[HSE06] CuIrSrZn [R3m], -1% uniaxial strain along [1-100]: volume = 21 Å³/atom
[r2SCAN] Cl6GaOs [R-3m] (remark: not the ground state; doubtful: two programs disagree under PBEsol): lattice constant a = 12.20 Å
[r2SCAN+D3(BJ)] CaF6Pd [Fm-3m] (remark: without LO-TO splitting): top optical phonon = 640 cm-1
[PBEsol] CrCs2F5 [P4/mmm] (remark: doubtful): mean electron mass = 1.41 m_e
[r2SCAN] FrNbS4Tl2 [I-42m], -1.6% uniaxial strain along [110]: volume = 33 Å³/atom
[r2SCAN] CuTiZr2 [P4_2/mmc]: density of states within about 0.2 eV of the Fermi level = 1.194 states/eV per atom
[MS1] CaGa3 [Pm-3m]: density of states within about 0.2 eV of the Fermi level = 0.411 states/eV per atom, mean Fermi velocity = 10.23 10⁵ m/s
[PBEsol] AlGaNb2Sb2 [P-4m2]: elastic constant C33 = 218.5 GPa, elastic constant C44 = 92.20 GPa, Poisson's ratio (Hill average) = 0.244, longitudinal speed of sound in a polycrystal = 5.513 km/s, transverse speed of sound in a polycrystal = 3.209 km/s, elastic Debye temperature = 397.4 K